Calculated properties

formula	symmetry	theory	remark	formation energy [eV/atom]
VPtSe4	C2/m	optB88-vdW	doubtful: it includes the strain energy of another functional's geometry	-0.5
GeSi₇C₈	Pm, no. 6	DFT-r2SCAN	-	-0.3
GaAl₂BP₄	Pmm2, no. 25	DFT (LDA)	-	-0.4
Cs2Cd3N2Se	P6/mmm	MS2	doubtful: it includes the strain energy of another functional's geometry	0.2
SrAl₂ZrO₆	R32, no. 155	DFT-PBEsol	doubtful: it includes the strain energy of another functional's geometry	-3.1
SnSiO₄	Cc, no. 9	DFT-r2SCAN	doubtful: it includes the strain energy of another functional's geometry	-2.2
BaSrOTe	P4/mmm, no. 123	DFT (LDA)	-	-1.8
Pt₄SiGe₃	Pm, no. 6	DFT-PBE	doubtful: it includes the strain energy of another functional's geometry	-0.5